Simulation summary

Task: estimate the r2SCAN + T-matrix and Boltzmann transport result for S on O's site in beta-Ga2O3 (space group C2/m) (threefold (two octahedral Ga neighbors) O site, charge +2, S relaxed off the site, no free-carrier scattering, 1e20 defects/cm³) (remark: this method missed its lab check on dopants that give free carriers; the defect's scattering is probably a little low; the longest shear waves are probably too slow).
Answer: mean phonon-defect scattering rate (1 THz) 0.81 ns⁻¹

Q: What does PBEsol (partly with r2SCAN force constants) + T-matrix and Boltzmann transport give for Zr_In in rhombohedral ZnInGaO4 (space group No. 160) (ordered model, q = +1, n_def = 1×10²⁰ cm⁻³, without phonon-carrier scattering) (remark: the same calculation in r2SCAN missed its lab check on dopants that give free carriers; the defect's scattering is probably a little low; the change in the bonds probably reaches beyond the atoms calculated; the real, disordered material conducts heat much less well)?
A: The mean phonon-defect scattering rate (0.5 THz) is 0.0039 ns⁻¹, the mean phonon-defect scattering rate (1 THz) is 0.063 ns⁻¹, the mean phonon-defect scattering rate (1.5 THz) is 0.36 ns⁻¹ and the mean phonon-defect scattering rate (3 THz) is 16 ns⁻¹.

Q: What does HSE06 (partly with r2SCAN force constants) + T-matrix and Boltzmann transport give for Sb_Zn in ZnO (charge state +2, 1 unpaired electron, free-carrier scattering neglected, defect concentration 1 × 10²⁰ cm⁻³) (remark: the same calculation in r2SCAN missed its lab check on dopants that give free carriers; the defect's scattering is probably a little low; leaves out scattering by the defect's spin or reorientation)?
A: The mean phonon-defect scattering rate (1.5 THz) is 330 ns⁻¹, the mean phonon-defect scattering rate (2 THz) is 100 ns⁻¹, the mean phonon-defect scattering rate (3 THz) is 67 ns⁻¹ and the mean phonon-defect scattering rate (4 THz) is 72 ns⁻¹.